DFT results

Calculations on ZnScGaZrN4 (Pc) with r²SCAN yield a calculated density of 5.16 g/cm³, an energy relative to the most stable decomposition products of 128 meV per atom and a cohesive energy (E$_{coh}$) of 5.29 eV/atom.
With r²SCAN, we obtain for monoclinic CPt$_{4}$Ta$_{3}$ (P2$_{1}$/m, No. 11) a calculated density of 18.79 g/cm³, an energy relative to the most stable decomposition products of 49 meV per atom, a cohesive energy (E$_{coh}$) of 7.51 eV/atom and a DOS at E$_{F}$ of 0.41 per eV per atom.
Experimentally, STi2 (Pnnm) has a density of 4.8 g/cm³. With r²SCAN, we obtain for hexagonal STi$_{2}$ (P$\bar{6}$2m, No. 189) a calculated density of 4.99 g/cm³, an energy relative to the most stable decomposition products of 158 meV per atom, a cohesive energy (E$_{coh}$) of 5.16 eV/atom and a DOS at E$_{F}$ of 0.94 per eV per atom.
When ISSb (Pnma) is measured, the density is 5.33 g/cm³ (308 K, X-ray). With r²SCAN, we obtain for orthorhombic ISSb (Pnma, No. 62) a calculated density of 4.88 g/cm³, an energy relative to the most stable decomposition products of -28 meV per atom and a cohesive energy (E$_{coh}$) of 2.62 eV/atom.
With r²SCAN, we obtain for tetragonal La$_{2}$NiSrTe$_{5}$ (P4/nmm, No. 129) a calculated density of 6.28 g/cm³, an energy relative to the most stable decomposition products of 122 meV per atom, a cohesive energy (E$_{coh}$) of 4.27 eV/atom and a DOS at E$_{F}$ of 0.21 per eV per atom.
With r2SCAN+rVV10, we obtain for monoclinic ordered Sn$_{0.5}$Ge$_{0.5}$O$_{2}$ (P2$_{1}$/c, No. 14) a calculated density of 6.69 g/cm³, an energy relative to the most stable decomposition products of 34 meV per atom and a cohesive energy (E$_{coh}$) of 5.05 eV/atom.
Calculations on tetragonal Ag$_{2}$Cu$_{2}$O$_{5}$Se (P4/mbm, No. 127) with r2SCAN+rVV10 yield a calculated density of 7.20 g/cm³, an energy relative to the most stable decomposition products of 339 meV per atom, a cohesive energy (E$_{coh}$) of 3.49 eV/atom and a DOS at E$_{F}$ of 0.34 per eV per atom.
With r²SCAN, we obtain for monoclinic As$_{3}$ScSe$_{6}$ (C2/c, No. 15) a calculated density of 4.52 g/cm³, an energy relative to the most stable decomposition products of 6 meV per atom and a cohesive energy (E$_{coh}$) of 3.37 eV/atom.
With r²SCAN, we obtain for Au3 Ge1 K1 S4 (C2/c) a calculated density of 5.75 g/cm³ and a cohesive energy (E$_{coh}$) of 3.47 eV/atom.
Calculations on triclinic AgNaO$_{2}$Xe (P$\bar{1}$, No. 2) with r²SCAN yield a calculated density of 3.91 g/cm³, an energy relative to the most stable decomposition products of 529 meV per atom and a cohesive energy (E$_{coh}$) of 2.06 eV/atom.
With r²SCAN, we obtain for Ti3C (R-3) a calculated density of 4.45 g/cm³, an energy relative to the most stable decomposition products of 97 meV per atom, a cohesive energy (E$_{coh}$) of 5.88 eV/atom and a DOS at E$_{F}$ of 0.99 per eV per atom.
With r2SCAN+rVV10, we obtain for Ba2Sr2BeO5 (Pmc21) a calculated density of 5.31 g/cm³, an energy relative to the most stable decomposition products of 32 meV per atom and a cohesive energy (E$_{coh}$) of 5.60 eV/atom.
Calculations on cubic Al$_{8}$Cu$_{23}$Mg (Fm$\bar{3}$m, No. 225) with r²SCAN yield a calculated density of 7.19 g/cm³, a cohesive energy (E$_{coh}$) of 3.93 eV/atom and a DOS at E$_{F}$ of 0.24 per eV per atom.
Calculations on hexagonal Pd$_{15}$Si$_{8}$ (P6$_{3}$/m, No. 176) (spin-restricted) with r²SCAN yield a calculated density of 9.33 g/cm³, a cohesive energy (E$_{coh}$) of 4.97 eV/atom and a DOS at E$_{F}$ of 0.13 per eV per atom.
Calculations on trigonal GaSe$_{2}$Sn (P3m1, No. 156) with rev-vdW-DF2 yield a calculated density of 5.19 g/cm³ and a DOS at E$_{F}$ of 0.031 per eV per atom.
With r²SCAN, we obtain for orthorhombic Ca$_{2}$O$_{4}$Ti (Pnma, No. 62) (spin-restricted) a calculated density of 3.08 g/cm³ and a cohesive energy (E$_{coh}$) of 6.27 eV/atom.
With r2SCAN+rVV10, we obtain for PNSe (Pca21) (no spin) a calculated density of 4.11 g/cm³ and a cohesive energy (E$_{coh}$) of 3.76 eV/atom.
With r2SCAN+rVV10, we obtain for rhombohedral As$_{3}$In$_{3}$Sn$_{2}$ (R3m, No. 160) a calculated density of 5.61 g/cm³, an energy relative to the most stable decomposition products of 41 meV per atom, a cohesive energy (E$_{coh}$) of 3.24 eV/atom and a DOS at E$_{F}$ of 0.03 per eV per atom.
With r2SCAN+rVV10, we obtain for monoclinic Ag$_{2}$Bi$_{4}$La$_{2}$Pd (P2$_{1}$/m, No. 11) a calculated density of 10.04 g/cm³, an energy relative to the most stable decomposition products of 14 meV per atom, a cohesive energy (E$_{coh}$) of 3.94 eV/atom and a DOS at E$_{F}$ of 0.46 per eV per atom.
With r2SCAN+rVV10, we obtain for tetragonal O$_{5}$PtSe (I$\bar{4}$, No. 82) a calculated density of 6.96 g/cm³, an energy relative to the most stable decomposition products of 112 meV per atom and a cohesive energy (E$_{coh}$) of 3.82 eV/atom.
Calculations on Mg14AlCr3O6(CO3)14 (R3) with r²SCAN yield a calculated density of 3.22 g/cm³, an energy relative to the most stable decomposition products of 26 meV per atom and a cohesive energy (E$_{coh}$) of 5.75 eV/atom.
Calculations on triclinic C$_{4}$Ga$_{5}$ (P$\bar{1}$, No. 2) with r²SCAN yield a calculated density of 4.72 g/cm³, an energy relative to the most stable decomposition products of 42 meV per atom, a cohesive energy (E$_{coh}$) of 4.92 eV/atom and a DOS at E$_{F}$ of 0.15 per eV per atom.
With r2SCAN+rVV10, we obtain for trigonal MoO$_{7}$SbY (P$\bar{3}$, No. 147) a calculated density of 4.62 g/cm³, an energy relative to the most stable decomposition products of 93 meV per atom and a cohesive energy (E$_{coh}$) of 5.67 eV/atom.
With r2SCAN+U, we obtain for FeCrO4 (I41md) a calculated density of 4.92 g/cm³, an energy relative to the most stable decomposition products of 127 meV per atom and a DOS at E$_{F}$ of 0.21 per eV per atom.
Calculations on trigonal C$_{2}$Ga$_{2}$Mn$_{3}$Mo (P3m1, No. 156) with r²SCAN yield a calculated density of 7.45 g/cm³, an energy relative to the most stable decomposition products of 34 meV per atom, a cohesive energy (E$_{coh}$) of 4.68 eV/atom and a DOS at E$_{F}$ of 0.46 per eV per atom.
With r²SCAN, we obtain for tetragonal AcCo$_{2}$Si$_{2}$ (I4/mmm, No. 139) a calculated density of 7.58 g/cm³, a cohesive energy (E$_{coh}$) of 5.03 eV/atom and a DOS at E$_{F}$ of 0.683 per eV per atom.
With r2SCAN+rVV10, we obtain for monoclinic BiK$_{18}$P$_{5}$ (Cm, No. 8) a calculated density of 2.07 g/cm³, an energy relative to the most stable decomposition products of 8 meV per atom and a cohesive energy (E$_{coh}$) of 1.92 eV/atom.
Calculations on monoclinic O$_{5}$Sb$_{2}$Sn$_{2}$ (P2$_{1}$/c, No. 14) with r²SCAN yield a calculated density of 6.70 g/cm³, an energy relative to the most stable decomposition products of 63 meV per atom, a cohesive energy (E$_{coh}$) of 4.31 eV/atom and a DOS at E$_{F}$ of 0.09 per eV per atom.
With r²SCAN, we obtain for Al2NbO5 (P21/c) a calculated density of 4.88 g/cm³, an energy relative to the most stable decomposition products of 47 meV per atom and a cohesive energy (E$_{coh}$) of 6.54 eV/atom.
Calculations on CuGa2Si2N5 (Pna21) with r²SCAN yield a calculated density of 5.26 g/cm³, an energy relative to the most stable decomposition products of 72 meV per atom and a cohesive energy (E$_{coh}$) of 5.07 eV/atom.
Calculations on La2Yb2Te5 (Pmc21) with r2SCAN+rVV10 yield a calculated density of 7.17 g/cm³, an energy relative to the most stable decomposition products of 13 meV per atom, a cohesive energy (E$_{coh}$) of 4.68 eV/atom and a DOS at E$_{F}$ of 0.40 per eV per atom.
With r²SCAN, we obtain for triclinic BF$_{6}$Rh (P$\bar{1}$, No. 2) a calculated density of 3.30 g/cm³, an energy relative to the most stable decomposition products of 50 meV per atom and a cohesive energy (E$_{coh}$) of 4.47 eV/atom.